Simulation summary

Q: What does PBE0-D3(BJ)//ωB97X-D3(BJ) give for the post-reaction complex for the gas-phase ligand metathesis TaF5 + Ga(CH3)3 → Ta(CH3)F4 + Ga(CH3)2F (spin-zero state) (remark: not checked against measurements)?
A: The enthalpy at 298 K relative to the separated reactants is -84.5 kJ/mol.

Q: What does PBEsol on HSE06 geometries give for substitutional chlorine on the carbon site complexed with substitutional gallium on the silicon site in 4H-SiC (4H polytype, charge +1, spin 1/2, on the hexagonal site of C and the hexagonal site of Si, about Cs symmetry, nucleus: Si with 4 C at 1.89 to 1.91 Å and 1 Si at 2.63 Å, 2.63 Å from the atom with the most spin)?
A: The net spin on the atom (in its Voronoi cell) is 0.044 electrons.

Task: estimate the r²SCAN result for an O atom (bonded to 1 In and 3 Zn at 1.91 to 2.13 Å) in amorphous ternary oxide containing indium and zinc in a mole ratio of 1 to 3 (defect-free, melt-quenched sample 6) (remark: such values missed their lab check; a learned potential made the glass).
Answer: quadrupole coupling C_Q of ¹⁷O 1.73 MHz and field-gradient asymmetry η 0.49

Task: estimate the PBEsol on r2SCAN geometries result for Be migration by the vacancy mechanism in Ir in Fm-3m (on Ir's site, paired with a vacancy of Ir) (remark: the same calculation in r2SCAN missed its lab check on differences between solutes).
Answer: activation energy of diffusion with equilibrium vacancies 3.86 eV and activation energy of diffusion at a fixed vacancy concentration 2.02 eV

Task: estimate the GGA-PBEsol result for the band of the Si-O stretch of OH bonded to Si (mixed with the bend of OH bonded to Si; motion of the slab's own bonds; 6 modes per cell) at the reacting site before the step O-H* + SiMe2(NMe2)2 → O-SiMe2(NMe2)* + HNMe2 on α-cristobalite SiO2(101) with 4.9 single silanols per nm² (1.6 nm² cell) (remark: not checked against measurements).
Answer: infrared intensity (per cell, field normal to the surface) 380 km/mol

Q: What does HSE06 on r2SCAN geometries give for a Zn atom (bonded to 4 O; 2.21 Å from the defect) at interstitial H (charge -1; as a hydroxyl; nearest metals Zn at 2.2 Å, Zn at 2.4 Å, Zn at 2.4 Å, Zn at 2.5 Å and Zn at 2.6 Å) in amorphous ternary oxide containing gallium and zinc in a mole ratio of 1 to 2 (remark: such values missed their lab check; a learned potential made the glass; metals trap two of the electrons, and in HSE06 such forms are almost never as stable as charge +1; includes a lasting rearrangement of the glass)?
A: The quadrupole coupling C_Q of ⁶⁷Zn is 32.7 MHz.

Q: What does B2GP-PLYP-D3(BJ)//ωB97X-D3(BJ) give for the gas-phase dissociative ionization e⁻ + ZrCl3(SMe) → ZrCl3 + SMe⁺ (rearranged) + 2 e⁻ (remark: not checked against measurements)?
A: The thermochemical threshold energy at 0 K is 11.59 eV.

Task: estimate the r2SCAN on r2SCAN+rVV10 geometries result for an O atom (in CH2O2; bonded to H and C) of reacted HCOOH (inserted into a surface Si-Si bond) on Si(100)-(2×1), with one NH2 and one H on each dimer, and every NH2 on the same side of the row (coverage 0.85 per nm²) (remark: other products may be lower).
Answer: Bader charge of O (ground state) -1.22 e, Bader charge of O (with the core hole, counting its charge) -0.78 e and adsorbate's gain of Bader electrons with the core hole (which overstates the charge transfer) 0.31

Task: estimate the RPBE//r2SCAN+rVV10 result for the ligand transfer Cl* + Zn(C2H5)2 → C2H5* + ZnCl(C2H5), which hands C2H5 to a top La atom (originally bonded to 8 Cl) on (10-10) surface of LaCl3 (1.96 nm^2 surface supercell) (remark: r2SCAN+rVV10 missed its lab check on barriers; a lower path may exist).
Answer: activation barrier (from the adsorbed state) 0.98 eV, transition-state energy (relative to the separated reactants) 1.38 eV, reverse barrier (from the adsorbed products) 0.02 eV and overall barrier (largest rise from any state to a later one, desorption included) 1.38 eV

Task: estimate the LDA result for polar orthorhombic (Pca21) ZrO2 with Ga on 3.12% of the cation sites and V on 3.12% of the cation sites (fully relaxed Zr30GaVO64 supercell, one special quasi-random structure) (remark: not checked against measurements).
Answer: Hill bulk modulus 207 GPa and Hill shear modulus 99 GPa

Task: estimate the r2SCAN on HSE06 geometries result for substitutional silver on the silicon site in zinc-blende SiGe (an ordered alloy, charge +1, spin 1, about Cs symmetry, nucleus: Si with 4 Ge at 2.40 Å, 5.97 Å from the atom with the most spin, mean of 4 alike).
Answer: net spin on the atom (in its Voronoi cell) 0.018 electrons

Q: What does r2SCAN+rVV10 on rev-vdW-DF2 geometries give for an ordered monolayer of the amine C12H27N (R-NH2 → RNH2*, R = dodecyl) on bare CoSi2(111), ending in a Si-Co-Si trilayer (5.47 molecules per nm², 2 per cell) (remark: this kind of calculation missed its lab check; such changes were mostly too negative; not every molecule is bonded to the surface)?
A: The change in work function on coating is -2.81 eV.

Task: estimate the HISS result for Al2SiO5/GaN(0001) interface with a nearby oxygen vacancy (2.4 Å into the amorphous Al2SiO5 from interface 1, the Ga face, (0001), of GaN against Al2SiO5, total charge +1, reaction: among the atoms of Si-H-Si, a step that breaks O-Al, O-Si, O-Al and Si-H and forms O-H, Al-O and Si-Si) (remark: one path at one site in one model; a more direct path may be much lower; not checked against measurements).
Answer: forward barrier 3.13 eV

Q: What does HSE give for H interstitial near the interface of SiO2 and Si0.5Ge0.5(001) strained to Si (z = 0.6 Å into a-SiO2 (z = 0 at interface 1), nearest bonded atoms 1 Si at q = +1 and 1 Si at q = -1) (remark: one site in one model; its rebonding leaves an atom further out short of a bond)?
A: The net spin moment (charge state 0) is 1 μB, the length of the H atom's shortest bond, to Si (charge state 0) is 1.479 Å, the intrinsic atomic orbital (IAO) charge of the H atom (charge state 0) is -0.15 e and the largest Hirshfeld spin of one atom, on Si (charge state 0) is 0.49 μB.

Task: estimate the binary-encounter-Bethe (BEB) theory on G0W0 levels//ωB97X-D3(BJ) result for gaseous Hf(NEt2)3 (name: tris(diethylamido)hafnium) (remark: not checked against measurements).
Answer: electron-impact ionization rate coefficient (Maxwellian electrons, kT = 2 eV) 3.7e-15 m³/s, electron-impact ionization rate coefficient (Maxwellian electrons, kT = 3 eV) 1.8e-14 m³/s, electron-impact ionization rate coefficient (Maxwellian electrons, kT = 5 eV) 8.6e-14 m³/s and electron-impact ionization rate coefficient (Maxwellian electrons, kT = 10 eV) 3.8e-13 m³/s

Task: estimate the DD-r2SCAN + one-dimensional multiphonon theory with HSE06 coupling result for Ti on Al's site in wurtzite AlN in P63mc (net spin 0 μB at charge +1 and 1 μB at charge 0) (remark: from an extrapolated curve; other routes probably dominate; such values missed their lab check badly, and real capture can be far faster).
Answer: direct multiphonon capture cross-section at 300 K (electron capture at charge +1) 8.7e-22 cm²